First-principles data

Cl at the Mo(110)/bilayer graphene coincidence interface, lowest-energy site, 1.12 nm² per solute atom, 16:22 surface-cell supercell match, 6.2° in-plane twist, strain of -0.1% and -2.6% applied to graphene by r²SCAN+rVV10 (remark: an idealized interface, with no sites tried inside the graphene; a lower, rearranged form isn't counted) -> closest Cl-Mo separation at the solute atom 2.44 Å, closest Cl-C separation at the solute atom 2.86 Å, net Bader charge of the Cl solute -0.72 e, Hirshfeld-partitioned magnetic moment of solute Cl 0.00 μ_B, Voronoi atomic volume of segregated Cl 17.2 Å3